Simulation summary

At the r²SCAN+rVV10 level, Hf4Zr4Ir4Co3Ni (space group P-43m) (remark: not the ground state; doubtful: it includes the strain energy of another functional's geometry) shows a mixing enthalpy with respect to F-43m HfZrIrCo and F-43m HfZrIrNi of 2.748 meV/atom.

At the HSE12s level, tetragonal Hf₂Zr₂Ir₂CoNi (space group No. 115) (remark: doubtful: it includes the strain energy of another functional's geometry) shows a mixing enthalpy with respect to F-43m HfZrIrCo and F-43m HfZrIrNi of -76.79 meV/atom.